Task: estimate the HSE06 on r²SCAN geometries result for an O atom (bonded to 3 Ga at 1.87 to 1.91 Å) in amorphous In-Ga oxide (In:Ga = 1:5) (defect-free, quenched sample 7) (remark: such values missed their lab check; a learned potential made the glass).
Answer: quadrupole coupling C_Q of ¹⁷O 5.27 MHz

Task: estimate the DFT (PBEsol) result for a perovskite-type BaTiO$_3$/BaSnO$_3$ superlattice with (001) interfaces (1 and 1 cation planes in turn, stress-free, space group Amm2, pseudocubic axes a ≤ b, single domain at 0 K and fixed strain) (remark: the same calculation in r2SCAN+rVV10 missed its lab check).
Answer: mean static permittivity 26.5, static permittivity normal to the layers 29.1, static permittivity along a 25.2, static permittivity along b 25.2 and static permittivity along c 29.1

Task: estimate the DFT (r2SCAN) result for a Ga atom (bonded to 4 O; 2.93 Å from the defect) at interstitial H (charge -1; as H on metal; nearest metals In at 1.8 Å, Zn at 2.5 Å, Ga at 2.9 Å, In at 3.1 Å and Ga at 3.1 Å) in amorphous InGaZnO$_4$ cooled from the melt at 3 K/ps (remark: not checked against measurements; a learned potential made the glass; usually not the lowest form at this charge; includes a lasting rearrangement of the glass; without the cell's charged background, about 0.2 eV higher per unit of positive charge; with the core hole its sign may differ).
Answer: initial-state Ga 1s binding-energy shift (relative to its element's mean in the defect-free film) -0.28 eV and initial-state Ga 1s binding-energy shift (relative to the same atom without the defect) -0.13 eV

Q: What does r²SCAN ΔSCF on r²SCAN+rVV10 geometries give for a Si atom (bonded to 4 O, and to N of the surface) of intact adsorbed Si(OEt)4 on clean cubic TaN(100) in a distorted geometry (adsorbed at an areal density of 0.65/nm²) (remark: not checked against measurements; the thin slab distorts; the surface is metastable, as it has a lower form; the slab is probably too thin, so it may be 0.4 eV off)?
A: The initial-state part of the Si 2p3/2 shift (relative to Si bonded to 4 O in gaseous Si(OEt)4, after adding the adsorbate-free surface's work function) is 1.52 eV.

Task: estimate the rev-vdW-DF2//r²SCAN+rVV10 result for the reaction HCl(g) → Cl(surface) + 1/2 H2(g) on Cl-covered Ru(10$\bar{1}$0) at a coverage of 8.7 Cl atoms/nm², starting from the clean surface (0.92 nm^2 surface supercell) (remark: r2SCAN+rVV10 missed its lab check; r2SCAN+rVV10's magnetism here may be an artefact).
Answer: mean reaction energy (from zero up to this coverage) -1.50 eV

Task: estimate the r²SCAN with half a core hole result for a random O atom in amorphous 1:1:4 indium-gallium-zinc oxide (no defects introduced) (remark: such values missed their lab check; a learned potential made the glass).
Answer: onset of the O K-edge absorption (where the cross-section reaches 0.25 Mb, with 1 eV broadening, calibrated to ZnO's measured peak, mean over the 3 sites where it's bonded to 2 In and 2 Zn) 531.43 eV, onset of the O K-edge absorption (where the cross-section reaches 0.25 Mb, with 1 eV broadening, calibrated to ZnO's measured peak, mean over the 3 sites where it's bonded to 1 In, 2 Ga and 1 Zn) 532.30 eV, onset of the O K-edge absorption (where the cross-section reaches 0.25 Mb, with 1 eV broadening, calibrated to ZnO's measured peak, mean over the 6 sites where it's bonded to 1 In, 1 Ga and 1 Zn) 531.82 eV and onset of the O K-edge absorption (where the cross-section reaches 0.25 Mb, with 1 eV broadening, calibrated to ZnO's measured peak, mean over the 4 sites where it's bonded to 1 In, 1 Ga and 2 Zn) 531.97 eV

Task: estimate the r²SCAN + T-matrix and Boltzmann transport result for gadolinium at the indium position in cubic indium(III) oxide (C2 site of the In sublattice, no net charge, 1x10^20 defects per cm^3) (remark: this method missed its lab check).
Answer: lattice thermal conductivity at 200 K 21.2 W/(m K), lattice thermal conductivity at 400 K 9.28 W/(m K) and lattice thermal conductivity at 600 K 6.19 W/(m K)

Task: estimate the PBEsol on HSE06 geometries result for yttrium at the lanthanum position adjacent to yttrium at the lanthanum position in hexagonal lanthana (charge +1, spin 1/2, about Cs symmetry, nucleus: La with 7 O at 2.35 to 2.74 Å, 4.76 Å from the atom with the most spin) (remark: the isotropic part lacks core polarization).
Answer: isotropic ¹³⁹La hyperfine coupling a -0.85 MHz and axial ¹³⁹La hyperfine coupling b (A∥ = a + 2b) 6.45 MHz

Task: estimate the HISS result for germanium dangling bond with two Ge neighbors and one O neighbor, near the interface between Ge(001) and GeO$_2$ (0.9 Å into the Ge from interface 1, total charge 0, reaction: Ge-H + HCl → Ge-Cl + H2) (remark: one path at one site in one model; not checked against measurements).
Answer: reaction energy from separated reactants to separated products 0.31 eV

Q: What does DFT (LDA) give for Gd:Hf$_{0.5}$Zr$_{0.5}$O$_2$ in the antipolar Pbca phase, 12.5 cation% Gd, with compensating V_O on 3.12% of O sites (epitaxial constraint: polar phase (001), biaxial strain -2%, orientation of lowest energy for this phase, 1 SQS, Hf$_{14}$Zr$_{14}$Gd$_4$O$_{62}$) (remark: not checked against measurements; 4f levels left out)?
A: The calculated band gap (counting any defect levels) is 3.7 eV.

Q: What does HSE06 ΔSCF on r²SCAN geometries give for zirconium at the hafnium position adjacent to an oxygen monovacancy in monoclinic hafnia (charge -2, on the O site with 4 Hf at 2.14 to 2.25 Å, atom: O with 2 Hf at 1.99 to 2.08 Å and 1 Zr at 2.14 Å, 2.1 Å from the defect) (remark: such values missed their lab check; the ground state's spin is unsure)?
A: The core-level O 1s binding-energy shift (relative to the same site in the perfect crystal) is -0.88 eV and the core-level O 1s binding-energy shift (relative to the mean over O's sites in the perfect crystal) is -1.14 eV.

Task: estimate the ωB97X-D3(BJ) result for the gas-phase abstraction Pt(CH3)3Cp + F → Pt(CH2)(CH3)2Cp + HF.
Answer: reaction entropy at 298 K and 1 bar 22.3 J/(mol K) and zero-point contribution to the reaction enthalpy -12.5 kJ/mol